Simulation summary

TiNbRh2Cu (space group Ama2); DFT (PBEsol); DOS within ~0.4 eV of E_F: 0.767 states/eV per atom